Simulation summary

1. *Si3H8 → *SiH3SiH2SiH2 + *H on NbSi2(10-12) (Si-terminated): RPBE//rev-vdW-DF2 (remark: it probably has a faster way to split) forward barrier Ea,fwd, referenced to the adsorbed reactant 0.04 eV, apparent activation energy relative to the gas-phase reactant -0.12 eV
2. polar orthorhombic (Pca21) ZrO2 with Sr on 6.25% of the cation sites and compensating vacancies on 3.12% of the O sites, (001) film at +2% biaxial strain, one quasi-random Zr30Sr2O62 cell: r2SCAN+rVV10 CN_eff(Sr) 6.3, mean bond length at Sr sites 2.473 Å, CN_eff(Zr) 6.3, mean bond length at Zr sites 2.148 Å, CN_eff(O) 3.2, mean bond length at O sites 2.152 Å
3. single Ti-for-Si substitution in the terminating Co/Si plane of CoSi2(110): BEEF-vdW on rescaled rev-vdW-DF2 geometries (remark: the same calculation in rev-vdW-DF2 missed its lab check on pure metals) ΔE_sub (Ti from Ti(s), Si to Si(s)) 0.02 eV, segregation energy E_seg with respect to the same type of site at a depth of 3.8 Å (negative if this site is favoured) 0.27 eV
4. alpha-quartz silica, iridium at the silicon position, in its lowest form at each charge: DD-r2SCAN (remark: the supercell may bias an open shell's anisotropy; not checked against measurements) minimum principal component of the elastic dipole tensor, charge state -1, Fermi level at the valence band maximum (positive for expansion) -5.4 eV, elastic dipole P_mid (intermediate eigenvalue, positive for outward expansion of the crystal), charge -1, EF = VBM 5.6 eV, maximum eigenvalue of the elastic dipole tensor Pij for q = -1 and EF = E_VBM (positive = expansive) 9.8 eV
5. (0001) facet of LaF3, reaction LaH* + 2 F* → La vacancy + LaHF2(g) at a top La atom (originally bonded to 9 F), 1.33 nm² cell: RPBE//r2SCAN+rVV10 (remark: not checked against measurements) desorption energy (E_des) of the etch product 3.64 eV
6. alpha-aluminum oxide, germanium at the aluminum position neighboring a missing aluminum atom, in the lowest form on its migration path: HSE06 hybrid DFT (remark: a rival form or path lies close; not checked against measurements) minimum principal component of the elastic dipole tensor, charge state -2, Fermi level at the valence band maximum (positive for expansion) 3.3 eV, elastic dipole P_mid (intermediate eigenvalue, positive for outward expansion of the crystal), charge -2, EF = VBM 13.5 eV, maximum eigenvalue of the elastic dipole tensor Pij for q = -2 and EF = E_VBM (positive = expansive) 13.5 eV
7. gas-phase oxidative addition Pt(CH3)2(cod) + HI → PtH(CH3)2(cod)I, cod: 1,5-cyclooctadiene: ωB97X-D3(BJ) (remark: a species has a lower, rearranged form; the path may end in a higher isomer of the product) Pt Hirshfeld charge (product) 0.45 e
8. reaction Ru(MeCp)2* → Ru(MeCp)* + (MeCp)* on Ru(0001): RPBE//rev-vdW-DF2 (remark: the saddle is mainly another motion than the bond's breaking) apparent activation energy relative to the gas-phase reactant 1.92 eV
9. amorphous In-Ga-Zn-O (In:Ga:Zn = 3:1:1), O atom (bonded to 1 Ga and 2 Zn; 2.73 Å from the defect) at an O vacancy holding one H (charge +1; as H on metal; the missing O was bonded to 1 In and 3 Zn; nearest metals In at 2.0 Å, Zn at 2.1 Å, Zn at 2.2 Å, Zn at 2.7 Å and Zn at 3.2 Å): HSE06 on r2SCAN geometries (remark: such values missed their lab check; a learned potential made the glass; the sign means little, as η is near 1) ¹⁷O NMR quadrupolar coupling parameter C_Q -4.39 MHz
10. bare buckled-dimer Ge(100), p(2×2) cell, following fluorine adsorption to 12.5 × 10¹⁴ cm⁻², 1.28 nm² cell: r2SCAN+rVV10 (remark: a rebuilt layer, which a real surface needn't reach) back-bond scission count per cell 4
11. fcc Rh(111)/N/fcc Rh(111) junction with 12.4 N atoms per nm², listed from the bottom up, close-packed rows parallel, the two leads twinned: RPBE (remark: the same calculation in r2SCAN missed its lab check; an idealized interface) W_sep at the weakest cut 0.98 J m⁻²
12. gaseous Mg(OEt), name: ethoxomagnesium: binary-encounter-Bethe (BEB) theory on Hartree-Fock orbitals with an ωB97M-V threshold (remark: not checked against measurements) Maxwell-averaged electron ionisation rate coefficient ⟨σv⟩ at Te = 2 eV 8.9e-16 m³/s, Maxwell-averaged electron ionisation rate coefficient ⟨σv⟩ at Te = 3 eV 4.5e-15 m³/s, Maxwell-averaged electron ionisation rate coefficient ⟨σv⟩ at Te = 5 eV 2.1e-14 m³/s, Maxwell-averaged electron ionisation rate coefficient ⟨σv⟩ at Te = 10 eV 8.5e-14 m³/s
13. amorphous In-Ga-Zn oxide (In:Ga:Zn = 1:1:2), Zn atom (bonded to 4 O; 3.56 Å from the defect) at an O vacancy (charge +2; the missing O was bonded to 1 In and 3 Zn; nearest metals Zn at 2.0 Å, Zn at 2.0 Å, Zn at 2.3 Å, In at 2.4 Å and In at 3.3 Å): HSE06 on r2SCAN geometries (remark: such values missed their lab check; a learned potential made the glass; includes a lasting rearrangement of the glass) nuclear quadrupole coupling constant C_Q of ⁶⁷Zn 13.1 MHz
14. gaseous In(CH2tBu)Cl, name: chloro(neopentyl)indium: ωB97M-V//ωB97X-D3(BJ) (remark: not checked against measurements) adiabatic ionization energy (AIE) 6.53 eV
15. H-terminated Si0.5Ge0.5(100)-(2×1) with one H per dimer atom, reaction Si-H* + BCl3 → Si-BCl2* + HCl (ligand exchange on a hydrogen-ended surface), 1.22 nm² cell: transition-state theory on ωB97M-V//r2SCAN+rVV10 with a CCSD(T) cluster correction (remark: not checked against measurements; one random arrangement of the alloy) log10(rate/s⁻¹) per free site from the gas at 1 Torr, 100 °C -16.8, log10(rate/s⁻¹) per free site from the gas at 1 Torr, 200 °C -12.8, log10(rate/s⁻¹) per free site from the gas at 1 Torr, 300 °C -10.2, log10(rate/s⁻¹) per free site from the gas at 1 Torr, 400 °C -8.3, common logarithm of the rate constant in s⁻¹ for the adsorbed reactant to cross the barrier at 100 °C -10.1, common logarithm of the rate constant in s⁻¹ for the adsorbed reactant to cross the barrier at 200 °C -5.3
16. bare W(110), reaction Hhfac → C5HF6O2* + H* (by C-H scission; Hhfac = hexafluoroacetylacetone (enol)), 1.13 nm² cell: r2SCAN+rVV10 (remark: this method missed its lab check on barriers) transition-state energy relative to the adsorbed state 1.19 eV, ΔE‡ relative to the separated reactants -2.57 eV
17. hydroxylated monoclinic HfO2(-111), with 2.3 terminal OH and 2.3 bridging OH per nm², surface O atom (bonded to 3 Hf, and to Hf of the adsorbate; 2.1 Å below the adsorbate-free surface's top heavy atom) beside the adsorbed product of the step O-H* + (O)2Hf(NMe2)2* → (O)3Hf(NMe2)* + HNMe2 (earlier: Hf(NMe2)4 binds at O-H and loses NMe2 as HNMe2, then the grafted group loses NMe2 as HNMe2 to another O-H), coverage 0.76 per nm²: r2SCAN ΔSCF on r2SCAN+rVV10 geometries (remark: its lab check passed, but had no case like this; the product may have lower forms) BE(O 1s) relative to E_vac of the surface prior to adsorption (single-line experimental calibration) 534.76 eV, O 1s binding energy shift relative to the substrate peak -0.45 eV, ΔBE_initial(O 1s) vs. substrate peak -0.46 eV, O 1s core-level shift from the substrate line (final-state part only) 0.01 eV
18. nitrogen vacancy (V_N) in the vicinity of the Si4O5N2/Si(001) interface, 4.1 Å into the amorphous Si4O5N2 from interface 1, at a site bonded to 3 Si: HSE06 hybrid DFT (remark: one site in one model; the defect moves or rebonds away from this site) net spin magnetic moment in charge state -1 0.00 Bohr magnetons, R_min(Si-Si) across the vacancy (charge -1) 2.86 Å
19. Si-doped 180° (110) domain wall (Si on the Hf site) in the polar orthorhombic Pca2_1 phase of Hf0.5Zr0.5O2, with the tetragonal pattern reversed and the polar layers in register, cations ordered in planes that alternate along c, charge 0, defect at (0.5, 0.5, 0) of the non-polar parent's cell, one defect per 74 Å² of wall, wall moving with oxygen crossing the cation plane: LDA on r2SCAN+rVV10 geometries (remark: not checked against measurements; depends on the cell's width; a well on the path isn't counted) energy barrier for the DW to step through the point defect, easy direction of motion 0.211 eV, migration barrier for the domain-wall step through the defect, harder direction 0.562 eV, Ea for domain-wall motion past the defect (overall, easy direction) 0.564 eV, maximum cumulative energy rise as the domain wall passes the defect, harder direction 0.830 eV
20. gas-phase dissociation Ir(Me-amd)(C2H4) → Ir(Me-amd) + C2H4, Me-amd: N,N'-dimethylacetamidinato: r2SCAN-D4//ωB97X-D3(BJ) (remark: not checked against measurements) bond dissociation energy at 0 K 2.77 eV
21. 3L MoS2/WS2/WS2 (bottom → top, AbA CaC AcA), sites lettered from the bottom, anions in capitals, strained to a common lattice: optB86b-vdW (remark: not checked against measurements) distance between neighboring atomic planes at the interface of layers 1 and 2 from the bottom 3.051 Å, distance between neighboring atomic planes at the interface of layers 2 and 3 from the bottom 3.077 Å
22. HCl-mediated Si–N bond cleavage in the Si(OH)3-N(SiH3)2 cluster model of SiN_x in water, 3 further explicit waters, etchant at 1 mol/L, its parts already together, direct path with no adduct: ωB97M-V/C-PCM//B3LYP-D4 (remark: this method missed its lab check; the change with temperature is unreliable; ωB97M-V's Si-N barriers are far below those from measured etch rates) base-10 logarithm of the per-bond Eyring rate in s⁻¹ at 80 °C and a pre-associated etchant concentration of 1 mol L⁻¹ 4.1
23. single Cu atom inserted into the a-Si:H network at 10 at.% H, mean over cells' lowest sites: r2SCAN meta-GGA (remark: not checked against measurements; a learned potential made the glass; charge or spin leaves the guest in some cells) ε(+/0) − Ev 0.64 eV, ε(0/-) − Ev 0.79 eV
24. β-gallium(III) oxide [C2/m, #12], gold at the gallium position, octahedral Ga site, charge +2, no free-carrier scattering, 1e20 defects/cm³: r2SCAN + T-matrix and Boltzmann transport (remark: this method missed its lab check on dopants that give free carriers; the longest shear waves are probably too slow) average phonon-defect scattering rate at 1 THz due to the mass difference only 0.32 ns⁻¹